PBE run on LiGa (Fd-3m, cubic) finished: density = 4.17 g/cm3, formation energy with respect to competing phases = -17 meV/atom, atomisation energy per atom = 2.44 eV per atom, electronic density of states at the Fermi level N(EF) = 0.16 per eV per atom
r2SCAN+rVV10 run on Ca2Y2S5 (P4/m, tetragonal) finished: density = 3.19 g/cm3, formation energy with respect to competing phases = 75 meV/atom, atomisation energy per atom = 5.54 eV per atom
r2SCAN+rVV10 run on Rb2ZnBr4 (P21/m, monoclinic) finished: density = 3.89 g/cm3, formation energy with respect to competing phases = -14 meV/atom, atomisation energy per atom = 2.95 eV per atom
PBEsol run on CsFeUO5 (P-3m1, trigonal) finished: density = 5.89 g/cm3
r2SCAN+rVV10 run on Mo2(NH3)3Cl6 (Cm, monoclinic) finished: density = 2.68 g/cm3, formation energy with respect to competing phases = 20 meV/atom, atomisation energy per atom = 3.59 eV per atom
r2SCAN run on natisite-type Li2TiGeO5 finished: density = 3.69 g/cm3, formation energy with respect to competing phases = 1 meV/atom, atomisation energy per atom = 5.41 eV per atom
r2SCAN+U run on Sr4MnSnO8 (P4/mmm, tetragonal) finished: density = 5.57 g/cm3, formation energy with respect to competing phases = 30 meV/atom
rev-vdW-DF2 run on AuBrF (C2/m, monoclinic) finished: density = 7.33 g/cm3, formation energy with respect to competing phases = 15 meV/atom
r2SCAN run on Tl3ScF6 (P-1, triclinic) finished: density = 7.06 g/cm3, formation energy with respect to competing phases = 12 meV/atom, atomisation energy per atom = 4.41 eV per atom
r2SCAN+rVV10 run on CsAgCl3 (I4/mcm, tetragonal) finished: density = 4.31 g/cm3, formation energy with respect to competing phases = -41 meV/atom, atomisation energy per atom = 2.99 eV per atom, electronic density of states at the Fermi level N(EF) = 0.20 per eV per atom
r2SCAN+rVV10 run on BiMgO2Br (Amm2, orthorhombic) finished: density = 6.35 g/cm3, formation energy with respect to competing phases = 103 meV/atom, atomisation energy per atom = 4.18 eV per atom
r2SCAN+rVV10 run on Li2GeTeO6 (R3) finished: density = 5.04 g/cm3, formation energy with respect to competing phases = -17 meV/atom, atomisation energy per atom = 4.49 eV per atom
r2SCAN run on TlZnVO4 (Cc, monoclinic) finished: density = 5.47 g/cm3, atomisation energy per atom = 4.80 eV per atom
r2SCAN+rVV10 run on Cd2P2Se6 (R-3) finished: density = 5.09 g/cm3, formation energy with respect to competing phases = -88 meV/atom, atomisation energy per atom = 3.01 eV per atom [lab value: density = 5.2 g/cm³ (rhombohedral, calculated from X-ray cell)]
r2SCAN run on BaSbO3 (R-3, rhombohedral) finished: density = 6.68 g/cm3, formation energy with respect to competing phases = 69 meV/atom, atomisation energy per atom = 4.82 eV per atom
r2SCAN run on BaPd(BO3)2 (R-3) finished: density = 4.83 g/cm3, formation energy with respect to competing phases = 30 meV/atom, atomisation energy per atom = 5.70 eV per atom
r2SCAN run on Cs2Xe6S (Fm-3m, cubic) finished: density = 3.18 g/cm3, formation energy with respect to competing phases = 534 meV/atom, atomisation energy per atom = 0.39 eV per atom
r2SCAN run on LiTi3C2 (P63/mmc, hexagonal), no spin finished: density = 3.50 g/cm3, atomisation energy per atom = 5.77 eV per atom, electronic density of states at the Fermi level N(EF) = 0.62 per eV per atom
r2SCAN+U run on Cr2VO6 (Cmcm) finished: density = 4.06 g/cm3, formation energy with respect to competing phases = 41 meV/atom
PBE run on Li4EuTe3 (R-3m) finished: density = 4.46 g/cm3, formation energy with respect to competing phases = 5 meV/atom, atomisation energy per atom = 3.16 eV per atom
r2SCAN+rVV10 run on Cs2SnF6 (P-3m1) finished: density = 4.96 g/cm3, formation energy with respect to competing phases = -73 meV/atom, atomisation energy per atom = 4.22 eV per atom
r2SCAN+rVV10 run on Cu3BrCl2 (Imm2, orthorhombic), no spin finished: density = 4.75 g/cm3, atomisation energy per atom = 3.24 eV per atom
r2SCAN run on Na2MgZnN2 (P-4m2, tetragonal) finished: density = 3.50 g/cm3, formation energy with respect to competing phases = 71 meV/atom, atomisation energy per atom = 2.75 eV per atom
r2SCAN+rVV10 run on K3Sr2Y3Se8 (Pm, monoclinic) finished: density = 4.25 g/cm3, formation energy with respect to competing phases = 37 meV/atom, atomisation energy per atom = 4.69 eV per atom
r2SCAN run on La2GdAs2 (R-3m) finished: density = 6.11 g/cm3, formation energy with respect to competing phases = 93 meV/atom, atomisation energy per atom = 4.90 eV per atom, electronic density of states at the Fermi level N(EF) = 0.44 per eV per atom
r2SCAN run on K2S2O7 (P1, triclinic) finished: density = 2.37 g/cm3, atomisation energy per atom = 4.26 eV per atom [lab value: K2S2O7 (C2/c): density = 2.512 g/cm³ (298 K)]
r2SCAN run on Ac2IrBi (Fm-3m), no spin finished: density = 11.53 g/cm3, atomisation energy per atom = 4.66 eV per atom, electronic density of states at the Fermi level N(EF) = 0.03 per eV per atom
r2SCAN+rVV10 run on Zr2Ti3SiSb3 (P63/mcm, hexagonal) finished: density = 6.99 g/cm3, formation energy with respect to competing phases = 94 meV/atom, atomisation energy per atom = 5.13 eV per atom, electronic density of states at the Fermi level N(EF) = 0.50 per eV per atom
r2SCAN run on Rb2NaVO4 (P-421m, tetragonal) finished: density = 3.33 g/cm3, formation energy with respect to competing phases = 58 meV/atom, atomisation energy per atom = 4.64 eV per atom
PBE run on Re3S2Br5 (P-1, triclinic), no spin finished: density = 4.77 g/cm3, atomisation energy per atom = 4.18 eV per atom
r2SCAN run on BaMg(SO4)2 (P-3, trigonal) finished: density = 3.63 g/cm3, formation energy with respect to competing phases = -3 meV/atom, atomisation energy per atom = 4.99 eV per atom
r2SCAN run on Rb3AlF6 (I4/m) finished: density = 3.81 g/cm3, atomisation energy per atom = 4.52 eV per atom